DFT results

VTiSiC₃ (P3m1, trigonal)
functional: vdW-DF2
ΔH_f: -0.2 eV/atom

indium sesquitelluride (I4₁md, tetragonal)
functional: WC
ΔH_f: -0.2 eV/atom
experiment: In2Te3 (β, F-43m): formation enthalpy = -199 kJ/mol, or -0.412 eV/atom

W₃TiSi₈ (P4/mmm, tetragonal)
functional: PET-OMAD-S (machine-learned potential)
ΔH_f: -0.5 eV/atom

CaPdZn (Imma, orthorhombic)
functional: PBEsol
ΔH_f: -0.6 eV/atom

Y₄Ga₃Si (Cm, monoclinic)
functional: PBEsol
remark: doubtful: it relaxed to a cell whose proportions differ from the given one's by over 8%
ΔH_f: -0.8 eV/atom

TiPtPd₂ (P4/mmm, tetragonal)
functional: mBEEF
ΔH_f: -0.8 eV/atom

ordered PtI₀.₅Br₁.₅ (P1, triclinic)
functional: WC
remark: doubtful: it includes the strain energy of another functional's geometry
ΔH_f: -0.3 eV/atom

YCuSSe (P3m1, trigonal)
functional: PET-OMat-S+D3(BJ) (machine-learned potential)
ΔH_f: -1.4 eV/atom

LiNi₇ (Fm3̄m, cubic)
functional: AM05
ΔH_f: 0.0 eV/atom

In₂SSe₂ (Imm2, orthorhombic)
functional: PET-MAD-S 1.6+D3(BJ) (machine-learned potential)
ΔH_f: -0.7 eV/atom

GeSi₃C₃Sn (Pm, monoclinic)
functional: HSE06
ΔH_f: 0.3 eV/atom

BaSrN6Cl2 (Pm)
functional: PBEsol
ΔH_f: -1.0 eV/atom